Calculated properties

Formula  Symmetry  Functional  avg. Im ε<sub>inter</sub> for λ from 800 to 2500 nm
monoclinic TaTiSe<sub>4</sub>  C2/m  r2SCAN+rVV10  13
orthorhombic Ga<sub>9</sub>Cu<sub>2</sub>Y<sub>3</sub>  Immm  r2SCAN  38
hexagonal Hf<sub>4</sub>GeSiC<sub>2</sub>  P-6m2  r2SCAN  22
VIrSi  P-6m2  r2SCAN  27
tetragonal Ga<sub>2</sub>Ir<sub>2</sub>SrB  P4/mmm  r2SCAN  15
Dy2Al3Ge4  Cmce  r2SCAN  42
Zr3Rh4Sn  Pm  r2SCAN  42
Sc2MgP2  P4/mbm  r2SCAN  17
Sc2CoRh  P4/mmm  r2SCAN  33
α-AuSe  -  r2SCAN+rVV10  7.0
tetragonal FeMn<sub>3</sub>  I4/mmm  r2SCAN  35
tetragonal Al<sub>2</sub>Pd<sub>9</sub>Mg  P4/mmm  r2SCAN  33
tetragonal PtCr<sub>3</sub>V<sub>4</sub>  P4/mmm  r2SCAN  40
ScCu6In6  Immm  r2SCAN  42
orthorhombic Au<sub>3</sub>Pd<sub>2</sub>Ba<sub>3</sub>  Cmcm  r2SCAN  22
hexagonal InNb<sub>4</sub>C<sub>2</sub>N  P-6m2  r2SCAN  31